Relaxed structures from a DFT study of the etch step (*GeH)(*Si)2Si(OH) + HF(g) + HF(g) → (*Si)2SiF(OH) + *GeH2 + HF(g) (HF breaking the Si-Ge dimer bond, with a second HF as the proton's relay) on Si0.5Ge0.5(100), with OH on each dimer's Si and H on its Ge, on alternate sides of the row

They can include metastable forms, forms that only their symmetry keeps from distorting, and reference structures, such as a clean host or a free molecule. Many lattices were held, and may come from another functional. Learned potentials proposed many of the starting structures, and made any amorphous part.

A slab (2 F, 28 Ge, 26 H, 4 O and 28 Si atoms), relaxed in r2SCAN+rVV10 with the first 32 atoms held:
88
Lattice="11.0667 0 0 0 11.0667 0 0 0 27.5" pbc="T T F"
H 3.598 0.842 6.015
H 9.121 0.841 6.005
H 4.704 1.916 6.021
H 10.257 1.954 6.036
H 0.807 3.582 6.037
H 6.372 3.599 6.017
H 1.93 4.685 6.029
H 7.483 4.721 6.046
H 9.133 6.326 6.044
H 3.584 6.371 6
H 4.724 7.489 6.036
H 10.237 7.505 6.044
H 0.831 9.102 6.049
H 6.342 9.119 6.042
H 1.928 10.234 6.017
H 7.467 10.225 6.018
Ge 2.767 0 6.959
Ge 8.3 0 6.959
Si 0 2.767 6.959
Ge 5.533 2.767 6.959
Ge 2.767 5.533 6.959
Si 8.3 5.533 6.959
Si 0 8.3 6.959
Si 5.533 8.3 6.959
Si 1.383 1.383 8.343
Ge 6.917 1.383 8.343
Si 4.15 4.15 8.343
Ge 9.683 4.15 8.343
Si 1.383 6.917 8.343
Si 6.917 6.917 8.343
Ge 4.15 9.683 8.343
Ge 9.683 9.683 8.343
Si 2.721 2.811 9.672
Si 0.052 5.516 9.705
Ge 5.538 5.527 9.724
Ge 2.754 8.279 9.746
Si 8.256 8.303 9.689
Si 5.545 11.052 9.718
Ge 0.001 0.041 9.766
Ge 8.335 2.737 9.792
Ge 4.114 1.393 10.992
Ge 9.663 6.902 10.996
Si 1.363 4.126 11.132
Si 6.936 4.156 11.072
Si 1.396 9.697 11.072
Si 9.718 1.393 11.236
Ge 4.163 6.914 11.221
Ge 6.907 9.674 11.169
Ge 5.535 2.773 12.39
Si 8.28 5.536 12.367
Ge 11.047 8.326 12.394
Si 2.764 11.062 12.366
Si 0.037 2.762 12.578
Ge 2.733 5.482 12.613
Si 5.547 8.299 12.633
Ge 8.338 11.062 12.65
Si 1.455 1.299 13.83
Si 6.988 6.84 13.842
Si 4.108 9.777 13.82
Ge 9.633 4.223 13.861
Ge 1.286 6.951 13.944
Si 9.768 9.617 13.947
Ge 6.831 1.431 13.965
Ge 4.213 4.077 13.972
Si 4.992 0.434 15.139
Si 6.043 5.099 15.132
Ge 8.798 7.769 15.136
Ge 2.253 8.901 15.052
Si 0.486 10.639 15.107
Ge 3.253 2.173 15.17
Ge 7.77 3.337 15.18
Si 10.524 6.011 15.171
H 2.764 8.589 16.518
O 0.187 0.116 16.628
H 2.82 2.515 16.612
H 8.181 3 16.632
H 8.342 8.124 16.572
O 5.335 10.893 16.644
O 10.854 5.444 16.684
O 5.556 5.556 16.651
H 6.168 6.104 17.153
H 5.707 0.434 17.29
H 0.342 5.992 17.253
H 10.879 10.551 17.263
H 1.938 7.91 17.381
F 1.342 7.499 18.028
H 0.092 8.519 18.301
F 10.449 9.139 18.309

A slab (2 F, 28 Ge, 26 H, 4 O and 28 Si atoms), relaxed in r2SCAN+rVV10 with the first 32 atoms held:
88
Lattice="11.0667 0 0 0 11.0667 0 0 0 27.5" pbc="T T F"
H 3.598 0.842 6.015
H 9.121 0.841 6.005
H 4.704 1.916 6.021
H 10.257 1.954 6.036
H 0.807 3.582 6.037
H 6.372 3.599 6.017
H 1.93 4.685 6.029
H 7.483 4.721 6.046
H 9.133 6.326 6.044
H 3.584 6.371 6
H 4.724 7.489 6.036
H 10.237 7.505 6.044
H 0.831 9.102 6.049
H 6.342 9.119 6.042
H 1.928 10.234 6.017
H 7.467 10.225 6.018
Ge 2.767 0 6.959
Ge 8.3 0 6.959
Si 0 2.767 6.959
Ge 5.533 2.767 6.959
Ge 2.767 5.533 6.959
Si 8.3 5.533 6.959
Si 0 8.3 6.959
Si 5.533 8.3 6.959
Si 1.383 1.383 8.343
Ge 6.917 1.383 8.343
Si 4.15 4.15 8.343
Ge 9.683 4.15 8.343
Si 1.383 6.917 8.343
Si 6.917 6.917 8.343
Ge 4.15 9.683 8.343
Ge 9.683 9.683 8.343
Si 2.723 2.802 9.674
Si 0.047 5.526 9.705
Ge 5.54 5.525 9.725
Ge 2.752 8.278 9.745
Si 8.267 8.297 9.691
Si 5.54 11.054 9.717
Ge 11.064 0.046 9.765
Ge 8.333 2.738 9.791
Ge 4.107 1.381 11.012
Ge 9.672 6.908 11.022
Si 1.362 4.13 11.113
Si 6.941 4.158 11.077
Si 1.392 9.699 11.067
Si 9.717 1.399 11.236
Ge 4.159 6.914 11.216
Ge 6.909 9.671 11.15
Ge 5.534 2.773 12.392
Si 8.285 5.533 12.383
Ge 0.001 8.347 12.42
Si 2.743 11.04 12.388
Ge 8.322 0.001 12.634
Si 0.023 2.796 12.563
Ge 2.728 5.472 12.6
Si 5.557 8.296 12.609
Si 1.461 1.356 13.807
Si 6.978 6.842 13.836
Si 4.132 9.767 13.815
Ge 9.639 4.236 13.898
Ge 1.255 6.903 13.945
Si 9.71 9.594 13.942
Ge 6.829 1.436 13.969
Ge 4.211 4.076 13.971
Si 4.999 0.428 15.146
Si 6.037 5.103 15.129
Ge 2.563 8.55 15.148
Si 0.203 10.919 15.09
Ge 3.26 2.176 15.184
Ge 7.764 3.338 15.19
Si 10.497 6.036 15.228
Ge 8.763 7.761 15.159
H 1.431 9.784 15.264
O 10.972 0.397 16.565
H 2.803 2.517 16.615
H 8.158 2.994 16.643
O 5.53 5.567 16.635
H 8.285 8.146 16.571
H 2.921 8.36 16.62
O 5.339 10.859 16.632
O 10.842 5.532 16.745
F 0.186 8.128 16.872
H 6.137 6.087 17.172
H 10.539 10.823 17.227
H 5.79 0.34 17.282
H 0.032 6.325 17.257
H 10.607 8.906 17.521
F 10.027 9.684 18.01

A slab (2 F, 28 Ge, 26 H, 4 O and 28 Si atoms), relaxed in r2SCAN+rVV10 with the first 32 atoms held:
88
Lattice="11.0667 0 0 0 11.0667 0 0 0 27.5" pbc="T T F"
H 3.598 0.842 6.015
H 9.121 0.841 6.005
H 4.704 1.916 6.021
H 10.257 1.954 6.036
H 0.807 3.582 6.037
H 6.372 3.599 6.017
H 1.93 4.685 6.029
H 7.483 4.721 6.046
H 9.133 6.326 6.044
H 3.584 6.371 6
H 4.724 7.489 6.036
H 10.237 7.505 6.044
H 0.831 9.102 6.049
H 6.342 9.119 6.042
H 1.928 10.234 6.017
H 7.467 10.225 6.018
Ge 2.767 0 6.959
Ge 8.3 0 6.959
Si 0 2.767 6.959
Ge 5.533 2.767 6.959
Ge 2.767 5.533 6.959
Si 8.3 5.533 6.959
Si 0 8.3 6.959
Si 5.533 8.3 6.959
Si 1.383 1.383 8.343
Ge 6.917 1.383 8.343
Si 4.15 4.15 8.343
Ge 9.683 4.15 8.343
Si 1.383 6.917 8.343
Si 6.917 6.917 8.343
Ge 4.15 9.683 8.343
Ge 9.683 9.683 8.343
Si 2.721 2.804 9.67
Si 0.048 5.524 9.704
Ge 5.541 5.525 9.728
Ge 2.749 8.279 9.746
Si 8.272 8.297 9.686
Si 5.539 11.055 9.714
Ge 11.064 0.044 9.775
Ge 8.333 2.739 9.792
Ge 4.107 1.386 11.005
Ge 9.668 6.903 11.018
Si 1.352 4.118 11.111
Si 6.948 4.164 11.081
Si 1.386 9.685 11.083
Ge 6.917 9.674 11.138
Si 9.725 1.413 11.242
Ge 4.153 6.914 11.216
Ge 5.538 2.773 12.385
Si 8.307 5.521 12.391
Ge 0.001 8.312 12.442
Si 2.74 11.051 12.379
Ge 8.321 0.011 12.623
Si 11.059 2.834 12.589
Ge 2.723 5.454 12.59
Si 5.565 8.301 12.592
Si 1.449 1.367 13.797
Si 6.963 6.825 13.813
Si 4.173 9.808 13.788
Si 9.686 9.577 13.934
Ge 6.856 1.468 13.967
Ge 4.209 4.07 13.963
Ge 9.727 4.381 13.966
Ge 1.26 6.853 13.978
Si 5.026 0.458 15.137
Si 6.04 5.087 15.117
Ge 2.631 8.539 15.069
Si 0.217 10.883 15.052
Ge 3.257 2.171 15.174
Ge 7.822 3.377 15.158
Ge 8.694 7.764 15.171
H 1.403 9.718 15.202
Si 10.588 6.214 15.535
H 8.145 8.272 16.53
O 11.04 0.304 16.578
H 2.813 2.507 16.613
H 8.127 3 16.629
O 5.529 5.564 16.624
H 2.918 8.423 16.573
O 5.36 10.896 16.634
O 10.666 5.044 16.71
F 0.145 7.441 16.676
H 6.125 6.125 17.13
H 10.693 10.712 17.214
H 5.775 0.412 17.277
H 11.024 5.358 17.548
H 10.668 8.53 17.589
F 10.359 9.276 18.105

A slab (2 F, 28 Ge, 26 H, 4 O and 28 Si atoms), relaxed in r2SCAN+rVV10 with the first 32 atoms held:
88
Lattice="11.0667 0 0 0 11.0667 0 0 0 27.5" pbc="T T F"
H 3.598 0.842 6.015
H 9.121 0.841 6.005
H 4.704 1.916 6.021
H 10.257 1.954 6.036
H 0.807 3.582 6.037
H 6.372 3.599 6.017
H 1.93 4.685 6.029
H 7.483 4.721 6.046
H 9.133 6.326 6.044
H 3.584 6.371 6
H 4.724 7.489 6.036
H 10.237 7.505 6.044
H 0.831 9.102 6.049
H 6.342 9.119 6.042
H 1.928 10.234 6.017
H 7.467 10.225 6.018
Ge 2.767 0 6.959
Ge 8.3 0 6.959
Si 0 2.767 6.959
Ge 5.533 2.767 6.959
Ge 2.767 5.533 6.959
Si 8.3 5.533 6.959
Si 0 8.3 6.959
Si 5.533 8.3 6.959
Si 1.383 1.383 8.343
Ge 6.917 1.383 8.343
Si 4.15 4.15 8.343
Ge 9.683 4.15 8.343
Si 1.383 6.917 8.343
Si 6.917 6.917 8.343
Ge 4.15 9.683 8.343
Ge 9.683 9.683 8.343
Si 2.726 2.792 9.675
Si 0.046 5.529 9.706
Ge 5.535 5.531 9.727
Ge 2.756 8.274 9.749
Si 8.279 8.291 9.687
Si 5.532 11.058 9.716
Ge 11.065 0.046 9.765
Ge 8.331 2.742 9.79
Ge 4.095 1.368 11.035
Ge 9.69 6.922 11.041
Si 1.363 4.126 11.097
Si 6.938 4.164 11.074
Si 1.397 9.701 11.065
Ge 6.91 9.666 11.118
Si 9.715 1.402 11.231
Ge 4.16 6.911 11.233
Ge 5.52 2.788 12.388
Si 8.288 5.539 12.381
Ge 0.025 8.367 12.449
Si 2.737 11.011 12.426
Si 0.039 2.79 12.552
Ge 2.7 5.467 12.597
Si 5.574 8.32 12.598
Ge 8.299 11.063 12.598
Si 1.446 1.339 13.816
Si 6.971 6.84 13.835
Si 4.137 9.737 13.844
Ge 6.818 1.431 13.939
Ge 9.647 4.228 13.878
Si 9.695 9.628 13.921
Ge 4.199 4.09 13.973
Ge 1.303 6.946 13.967
Si 11.025 0.077 15.116
Si 4.995 0.435 15.137
Ge 7.765 3.33 15.15
Si 6.051 5.083 15.13
Ge 8.771 7.767 15.133
Ge 3.254 2.177 15.171
Si 10.52 6.032 15.189
Ge 3.021 8.137 15.216
H 4.087 7.058 15.463
O 10.173 1.189 15.966
F 0.811 10.295 16.236
H 9.388 0.93 16.458
H 2.815 2.508 16.615
H 8.116 3.011 16.624
H 8.318 8.138 16.567
H 2.624 8.641 16.601
O 5.656 5.454 16.697
O 10.839 5.548 16.73
O 5.368 10.944 16.657
H 6.17 6.144 17.129
H 0.427 8.962 17.161
H 5.511 0.539 17.34
H 0.004 6.279 17.319
F 0.086 8.239 17.657

A slab (2 F, 28 Ge, 26 H, 4 O and 28 Si atoms), relaxed in r2SCAN+rVV10 with the first 32 atoms held:
88
Lattice="11.0667 0 0 0 11.0667 0 0 0 27.5" pbc="T T F"
H 3.598 0.842 6.015
H 9.121 0.841 6.005
H 4.704 1.916 6.021
H 10.257 1.954 6.036
H 0.807 3.582 6.037
H 6.372 3.599 6.017
H 1.93 4.685 6.029
H 7.483 4.721 6.046
H 9.133 6.326 6.044
H 3.584 6.371 6
H 4.724 7.489 6.036
H 10.237 7.505 6.044
H 0.831 9.102 6.049
H 6.342 9.119 6.042
H 1.928 10.234 6.017
H 7.467 10.225 6.018
Ge 2.767 0 6.959
Ge 8.3 0 6.959
Si 0 2.767 6.959
Ge 5.533 2.767 6.959
Ge 2.767 5.533 6.959
Si 8.3 5.533 6.959
Si 0 8.3 6.959
Si 5.533 8.3 6.959
Si 1.383 1.383 8.343
Ge 6.917 1.383 8.343
Si 4.15 4.15 8.343
Ge 9.683 4.15 8.343
Si 1.383 6.917 8.343
Si 6.917 6.917 8.343
Ge 4.15 9.683 8.343
Ge 9.683 9.683 8.343
Si 2.721 2.809 9.671
Si 0.052 5.513 9.707
Ge 5.541 5.525 9.729
Ge 2.752 8.281 9.743
Si 8.259 8.301 9.686
Si 5.548 11.05 9.72
Ge 11.062 0.047 9.767
Ge 8.334 2.738 9.79
Ge 4.112 1.391 10.993
Ge 9.661 6.9 10.995
Si 1.362 4.118 11.133
Si 6.945 4.154 11.08
Si 1.391 9.701 11.065
Si 9.714 1.404 11.241
Ge 4.159 6.918 11.214
Ge 6.919 9.674 11.167
Ge 5.538 2.768 12.393
Si 8.29 5.534 12.381
Ge 11.047 8.326 12.382
Si 2.756 11.061 12.364
Si 0.029 2.766 12.593
Ge 2.723 5.487 12.599
Si 5.549 8.305 12.617
Ge 8.344 11.066 12.658
Si 1.438 1.286 13.842
Si 6.978 6.843 13.832
Si 4.096 9.762 13.804
Ge 9.647 4.238 13.902
Ge 1.281 6.956 13.924
Si 9.776 9.617 13.949
Ge 6.834 1.429 13.99
Ge 4.218 4.1 13.951
Si 4.929 0.474 15.096
Ge 3.224 2.22 15.14
Si 6.045 5.1 15.136
Ge 8.773 7.787 15.122
Ge 2.311 8.826 15.076
Si 0.561 10.535 15.083
Ge 7.769 3.341 15.194
Si 10.521 6.066 15.192
H 8.295 8.152 16.547
H 2.706 8.508 16.527
H 2.831 2.544 16.595
O 5.078 0.065 16.74
H 8.161 3.008 16.652
O 5.559 5.543 16.657
O 10.856 5.64 16.747
O 0.241 10.804 16.719
H 5.686 10.417 16.965
H 1.04 0.022 17.204
H 6.246 5.702 17.312
H 11.021 6.399 17.325
H 11.017 9.362 17.351
H 3.667 0.025 17.482
F 10.894 8.442 17.613
F 2.777 0.03 17.848

A slab (2 F, 28 Ge, 26 H, 4 O and 28 Si atoms), relaxed in r2SCAN+rVV10 with the first 32 atoms held:
88
Lattice="11.0667 0 0 0 11.0667 0 0 0 27.5" pbc="T T F"
H 3.598 0.842 6.015
H 9.121 0.841 6.005
H 4.704 1.916 6.021
H 10.257 1.954 6.036
H 0.807 3.582 6.037
H 6.372 3.599 6.017
H 1.93 4.685 6.029
H 7.483 4.721 6.046
H 9.133 6.326 6.044
H 3.584 6.371 6
H 4.724 7.489 6.036
H 10.237 7.505 6.044
H 0.831 9.102 6.049
H 6.342 9.119 6.042
H 1.928 10.234 6.017
H 7.467 10.225 6.018
Ge 2.767 0 6.959
Ge 8.3 0 6.959
Si 0 2.767 6.959
Ge 5.533 2.767 6.959
Ge 2.767 5.533 6.959
Si 8.3 5.533 6.959
Si 0 8.3 6.959
Si 5.533 8.3 6.959
Si 1.383 1.383 8.343
Ge 6.917 1.383 8.343
Si 4.15 4.15 8.343
Ge 9.683 4.15 8.343
Si 1.383 6.917 8.343
Si 6.917 6.917 8.343
Ge 4.15 9.683 8.343
Ge 9.683 9.683 8.343
Si 2.721 2.812 9.673
Si 0.051 5.518 9.705
Ge 5.535 5.53 9.726
Ge 2.755 8.275 9.746
Si 8.255 8.303 9.69
Si 5.549 11.05 9.716
Ge 0.002 0.04 9.765
Ge 8.331 2.738 9.791
Ge 4.118 1.392 10.987
Ge 9.663 6.904 10.998
Si 1.368 4.135 11.132
Si 6.934 4.16 11.072
Si 1.396 9.693 11.07
Si 9.718 1.394 11.228
Ge 4.162 6.914 11.228
Ge 6.904 9.668 11.171
Ge 5.528 2.78 12.39
Si 8.281 5.536 12.368
Ge 11.055 8.318 12.397
Si 2.781 11.046 12.355
Si 0.035 2.768 12.562
Ge 2.721 5.497 12.629
Si 5.539 8.302 12.642
Ge 8.338 11.063 12.641
Si 1.465 1.3 13.789
Si 6.985 6.838 13.843
Si 4.083 9.759 13.841
Ge 9.64 4.223 13.859
Si 9.755 9.608 13.939
Ge 6.83 1.43 13.951
Ge 4.211 4.088 13.978
Ge 1.283 6.97 13.974
Si 0.52 10.602 15.022
Si 5.003 0.419 15.128
Si 6.052 5.093 15.142
Ge 8.796 7.759 15.14
Ge 2.272 8.876 15.142
Ge 3.26 2.158 15.15
Ge 7.774 3.327 15.17
Si 10.522 6.006 15.185
O 0.086 0.089 16.582
H 2.793 2.468 16.597
H 8.183 2.978 16.622
H 8.338 8.127 16.572
H 2.66 8.593 16.6
O 5.357 10.913 16.643
O 5.583 5.536 16.667
O 10.819 5.454 16.701
H 0.626 0.808 16.933
H 5.851 0.425 17.231
H 6.165 6.132 17.15
H 11.03 6.151 17.348
H 10.473 10.362 17.591
F 0.309 7.699 18.121
H 10.814 8.471 18.22
F 10.038 9.769 18.254

A slab (2 F, 28 Ge, 26 H, 4 O and 28 Si atoms), relaxed in r2SCAN+rVV10 with the first 32 atoms held:
88
Lattice="11.0667 0 0 0 11.0667 0 0 0 27.5" pbc="T T F"
H 3.598 0.842 6.015
H 9.121 0.841 6.005
H 4.704 1.916 6.021
H 10.257 1.954 6.036
H 0.807 3.582 6.037
H 6.372 3.599 6.017
H 1.93 4.685 6.029
H 7.483 4.721 6.046
H 9.133 6.326 6.044
H 3.584 6.371 6
H 4.724 7.489 6.036
H 10.237 7.505 6.044
H 0.831 9.102 6.049
H 6.342 9.119 6.042
H 1.928 10.234 6.017
H 7.467 10.225 6.018
Ge 2.767 0 6.959
Ge 8.3 0 6.959
Si 0 2.767 6.959
Ge 5.533 2.767 6.959
Ge 2.767 5.533 6.959
Si 8.3 5.533 6.959
Si 0 8.3 6.959
Si 5.533 8.3 6.959
Si 1.383 1.383 8.343
Ge 6.917 1.383 8.343
Si 4.15 4.15 8.343
Ge 9.683 4.15 8.343
Si 1.383 6.917 8.343
Si 6.917 6.917 8.343
Ge 4.15 9.683 8.343
Ge 9.683 9.683 8.343
Si 2.721 2.811 9.673
Si 0.051 5.517 9.705
Ge 5.535 5.53 9.725
Ge 2.756 8.276 9.746
Si 8.255 8.303 9.69
Si 5.548 11.05 9.717
Ge 0.002 0.04 9.765
Ge 8.332 2.739 9.791
Ge 4.117 1.392 10.989
Ge 9.663 6.904 10.997
Si 1.368 4.133 11.132
Si 6.935 4.161 11.072
Si 1.396 9.693 11.069
Si 9.717 1.394 11.229
Ge 4.163 6.915 11.228
Ge 6.904 9.67 11.172
Ge 5.53 2.779 12.388
Si 8.28 5.539 12.37
Ge 11.056 8.317 12.394
Si 2.777 11.047 12.36
Si 0.033 2.769 12.564
Ge 2.723 5.497 12.626
Si 5.541 8.302 12.644
Ge 8.338 11.063 12.641
Si 1.461 1.301 13.797
Si 6.987 6.842 13.849
Si 4.087 9.762 13.843
Ge 9.644 4.231 13.86
Si 9.758 9.608 13.933
Ge 6.831 1.431 13.952
Ge 4.214 4.089 13.973
Ge 1.283 6.969 13.97
Si 0.518 10.596 15.029
Si 5.002 0.426 15.131
Si 6.053 5.093 15.141
Ge 8.796 7.77 15.145
Ge 2.273 8.875 15.137
Ge 3.261 2.166 15.15
Ge 7.777 3.331 15.165
Si 10.523 6.015 15.192
O 0.126 0.036 16.616
H 2.8 2.485 16.596
H 8.184 2.984 16.62
H 8.338 8.152 16.572
H 2.645 8.586 16.6
O 5.35 10.917 16.645
O 5.576 5.523 16.667
O 10.841 5.468 16.703
H 0.434 0.921 16.851
H 6.182 6.061 17.186
H 5.751 0.461 17.271
H 10.779 6.116 17.429
H 0.215 10.209 17.777
F 10.38 7.357 18.565
H 10.766 8.233 18.563
F 0.306 9.623 18.566

A slab (2 F, 28 Ge, 26 H, 4 O and 28 Si atoms), relaxed in r2SCAN+rVV10 with the first 32 atoms held:
88
Lattice="11.0667 0 0 0 11.0667 0 0 0 27.5" pbc="T T F"
H 3.598 0.842 6.015
H 9.121 0.841 6.005
H 4.704 1.916 6.021
H 10.257 1.954 6.036
H 0.807 3.582 6.037
H 6.372 3.599 6.017
H 1.93 4.685 6.029
H 7.483 4.721 6.046
H 9.133 6.326 6.044
H 3.584 6.371 6
H 4.724 7.489 6.036
H 10.237 7.505 6.044
H 0.831 9.102 6.049
H 6.342 9.119 6.042
H 1.928 10.234 6.017
H 7.467 10.225 6.018
Ge 2.767 0 6.959
Ge 8.3 0 6.959
Si 0 2.767 6.959
Ge 5.533 2.767 6.959
Ge 2.767 5.533 6.959
Si 8.3 5.533 6.959
Si 0 8.3 6.959
Si 5.533 8.3 6.959
Si 1.383 1.383 8.343
Ge 6.917 1.383 8.343
Si 4.15 4.15 8.343
Ge 9.683 4.15 8.343
Si 1.383 6.917 8.343
Si 6.917 6.917 8.343
Ge 4.15 9.683 8.343
Ge 9.683 9.683 8.343
Si 2.72 2.812 9.672
Si 0.05 5.517 9.705
Ge 5.535 5.531 9.725
Ge 2.757 8.275 9.746
Si 8.255 8.303 9.69
Si 5.549 11.049 9.717
Ge 0.002 0.041 9.764
Ge 8.332 2.739 9.791
Ge 4.117 1.394 10.986
Ge 9.661 6.902 10.997
Si 1.366 4.133 11.132
Si 6.935 4.162 11.072
Si 1.397 9.695 11.066
Si 9.718 1.395 11.23
Ge 4.164 6.914 11.228
Ge 6.905 9.667 11.173
Ge 5.529 2.78 12.387
Si 8.276 5.541 12.373
Ge 11.056 8.319 12.389
Si 2.778 11.049 12.354
Si 0.032 2.77 12.567
Ge 2.725 5.493 12.624
Si 5.543 8.297 12.646
Ge 8.339 11.062 12.64
Si 1.467 1.305 13.794
Si 4.089 9.764 13.835
Ge 6.832 1.431 13.949
Ge 9.64 4.233 13.862
Si 6.988 6.84 13.86
Si 9.757 9.603 13.931
Ge 4.22 4.095 13.977
Ge 1.285 6.97 13.96
Si 0.518 10.6 15.015
Si 5.006 0.421 15.127
Ge 3.268 2.164 15.148
Ge 2.274 8.877 15.127
Ge 7.786 3.317 15.175
Si 6.077 5.077 15.159
Si 10.533 6.013 15.188
Ge 8.802 7.767 15.152
O 0.083 0.056 16.584
H 2.803 2.473 16.596
H 8.188 2.965 16.626
H 8.353 8.154 16.577
H 2.653 8.586 16.588
O 5.361 10.9 16.635
O 5.782 5.45 16.744
O 10.868 5.447 16.689
H 0.594 0.796 16.934
H 5.179 6.176 16.931
H 5.852 0.403 17.235
H 0.056 6.115 17.353
H 10.618 10.219 17.603
F 0.534 7.49 18.308
H 0 8.286 18.32
F 10.267 9.579 18.267

A slab (2 F, 28 Ge, 26 H, 4 O and 28 Si atoms), relaxed in r2SCAN+rVV10 with the first 32 atoms held:
88
Lattice="11.0667 0 0 0 11.0667 0 0 0 27.5" pbc="T T F"
H 3.598 0.842 6.015
H 9.121 0.841 6.005
H 4.704 1.916 6.021
H 10.257 1.954 6.036
H 0.807 3.582 6.037
H 6.372 3.599 6.017
H 1.93 4.685 6.029
H 7.483 4.721 6.046
H 9.133 6.326 6.044
H 3.584 6.371 6
H 4.724 7.489 6.036
H 10.237 7.505 6.044
H 0.831 9.102 6.049
H 6.342 9.119 6.042
H 1.928 10.234 6.017
H 7.467 10.225 6.018
Ge 2.767 0 6.959
Ge 8.3 0 6.959
Si 0 2.767 6.959
Ge 5.533 2.767 6.959
Ge 2.767 5.533 6.959
Si 8.3 5.533 6.959
Si 0 8.3 6.959
Si 5.533 8.3 6.959
Si 1.383 1.383 8.343
Ge 6.917 1.383 8.343
Si 4.15 4.15 8.343
Ge 9.683 4.15 8.343
Si 1.383 6.917 8.343
Si 6.917 6.917 8.343
Ge 4.15 9.683 8.343
Ge 9.683 9.683 8.343
Si 2.718 2.815 9.674
Si 0.05 5.517 9.704
Ge 5.535 5.53 9.721
Ge 2.757 8.275 9.748
Si 8.253 8.303 9.69
Si 5.545 11.051 9.716
Ge 0.007 0.037 9.763
Ge 8.337 2.736 9.792
Ge 4.111 1.392 10.988
Ge 9.663 6.902 10.993
Si 1.365 4.138 11.137
Si 6.938 4.166 11.063
Si 1.399 9.692 11.073
Si 9.73 1.393 11.229
Ge 4.162 6.907 11.23
Ge 6.895 9.666 11.171
Ge 5.53 2.789 12.371
Si 8.278 5.541 12.366
Ge 11.058 8.31 12.39
Si 2.769 11.057 12.368
Si 0.042 2.769 12.575
Ge 2.722 5.495 12.639
Si 5.532 8.296 12.65
Ge 8.344 11.053 12.622
Si 1.466 1.306 13.821
Si 4.07 9.757 13.847
Ge 6.861 1.452 13.909
Ge 9.641 4.231 13.851
Si 6.993 6.845 13.852
Si 9.748 9.591 13.915
Ge 4.225 4.083 13.976
Ge 1.283 6.978 13.984
Si 0.443 10.646 15.048
Si 5.045 0.441 15.062
Si 6.071 5.099 15.137
Ge 3.283 2.155 15.167
Ge 7.782 3.33 15.168
Si 10.524 6.007 15.194
Ge 8.804 7.761 15.158
Ge 2.223 8.922 15.159
O 10.998 0.219 16.532
H 0.007 1.761 16.619
H 2.888 2.465 16.628
F 0.071 2.73 16.559
H 8.178 2.967 16.617
H 8.358 8.144 16.583
H 2.639 8.611 16.612
O 5.665 11.037 16.576
O 10.842 5.543 16.739
O 5.726 5.685 16.65
H 7.233 10.983 16.765
F 8.197 10.987 16.806
H 10.095 11.03 16.788
H 10.956 4.59 16.874
H 5.141 10.409 17.087
H 5.416 5.055 17.306

A slab (1 F, 28 Ge, 25 H, 4 O and 28 Si atoms), relaxed in r2SCAN+rVV10 with the first 32 atoms held:
86
Lattice="11.0667 0 0 0 11.0667 0 0 0 27.5" pbc="T T F"
H 3.598 0.842 6.015
H 9.121 0.841 6.005
H 4.704 1.916 6.021
H 10.257 1.954 6.036
H 0.807 3.582 6.037
H 6.372 3.599 6.017
H 1.93 4.685 6.029
H 7.483 4.721 6.046
H 9.133 6.326 6.044
H 3.584 6.371 6
H 4.724 7.489 6.036
H 10.237 7.505 6.044
H 0.831 9.102 6.049
H 6.342 9.119 6.042
H 1.928 10.234 6.017
H 7.467 10.225 6.018
Ge 2.767 0 6.959
Ge 8.3 0 6.959
Si 0 2.767 6.959
Ge 5.533 2.767 6.959
Ge 2.767 5.533 6.959
Si 8.3 5.533 6.959
Si 0 8.3 6.959
Si 5.533 8.3 6.959
Si 1.383 1.383 8.343
Ge 6.917 1.383 8.343
Si 4.15 4.15 8.343
Ge 9.683 4.15 8.343
Si 1.383 6.917 8.343
Si 6.917 6.917 8.343
Ge 4.15 9.683 8.343
Ge 9.683 9.683 8.343
Si 2.73 2.789 9.675
Si 0.047 5.529 9.703
Ge 5.534 5.531 9.726
Ge 2.757 8.275 9.748
Si 8.278 8.293 9.688
Si 5.533 11.056 9.717
Ge 11.063 0.046 9.766
Ge 8.33 2.742 9.789
Ge 4.098 1.363 11.038
Ge 9.694 6.924 11.037
Si 1.364 4.126 11.09
Si 6.933 4.161 11.072
Si 1.398 9.701 11.065
Ge 6.911 9.669 11.124
Si 9.709 1.399 11.232
Ge 4.162 6.913 11.231
Ge 5.53 2.774 12.393
Si 8.277 5.55 12.367
Ge 0.028 8.367 12.45
Si 2.729 11.015 12.428
Si 0.037 2.794 12.539
Ge 2.71 5.456 12.589
Si 5.572 8.321 12.603
Ge 8.305 11.057 12.612
Si 1.43 1.345 13.814
Si 6.977 6.846 13.841
Si 4.137 9.748 13.846
Ge 9.63 4.232 13.851
Si 9.714 9.632 13.929
Ge 6.832 1.432 13.961
Ge 4.217 4.095 13.968
Ge 1.307 6.93 13.959
Si 11.037 0.067 15.141
Si 5.003 0.451 15.146
Si 6.077 5.081 15.138
Ge 8.78 7.78 15.138
Ge 3.251 2.182 15.153
Ge 7.775 3.325 15.174
Si 10.51 6.027 15.165
Ge 2.998 8.152 15.215
H 4.083 7.077 15.473
O 9.99 1.017 15.977
F 0.879 10.345 16.218
H 10.316 1.815 16.407
H 2.817 2.507 16.603
H 8.156 3.033 16.64
H 8.354 8.138 16.58
H 2.59 8.627 16.612
O 5.47 0.026 16.679
O 5.818 5.449 16.734
O 10.823 5.455 16.692
H 5.186 6.158 16.898
H 4.78 10.77 17.266
H 10.927 6.106 17.391
